DFT-PBE gives PbFCl-type PrOCl (P4/nmm) an a of 4.048 Å, a unit-cell parameter c of 6.903 Å, a density of 5.648 g/cm^3 and an average distance from each atom to its closest neighbor of 2.619 Å. In the lab, PrOCl (P4/nmm) shows a = 4.051, c = 6.81 Å (PbFCl type).
DFT-PBE predicts that CuRu$_2$P$_2$I$_2$ (F$\bar{4}$3m) (+1% uniaxial strain along [111], other dimensions held) has an average distance from each atom to its closest neighbor of 2.375 Å, a shortest P–X distance (X in the first shell) of 2.312 Å and a maximum first-shell P–neighbour separation r$_{max}$ of 2.456 Å.
DFT-r2SCAN predicts that Mo$_2$GaC MAX phase (+1.2% biaxial strain in the (0001) plane) has an atomic volume of 13.4 Å³/atom.
PBE+rVV10L gives PbTi$_2$SnO$_6$ (P4/mmm) a harmonic mean of the directional hole effective masses of 0.345 mₑ.
DFT-r2SCAN predicts that TiPS$_3$ (R$\bar{3}$) (on the lattice of TiPSe3) has a density of states within about 0.2 eV of the Fermi energy of 0.377 states/eV per atom, a spin polarisation of the electronic states near the Fermi level of -8.06 % and a largest atomic spin magnetic moment of 0.987 μ_B.
PBE+D3(BJ) predicts that GaAl$_2$PN$_4$ (Pmm2) has an atomic volume of 12.5 Å³/atom.
DFT (LDA) predicts that ScCu$_2$AlO$_4$ (P$\bar{3}$m1) has an enthalpy of formation of -2.45 eV/atom.
PET-OMat-S (machine-learned potential) predicts that ordered InSe$_{0.75}$S$_{0.25}$ (Pm$\bar{3}$m) (+3% uniaxial strain along [111]) has an atomic volume of 25.6 Å³/atom.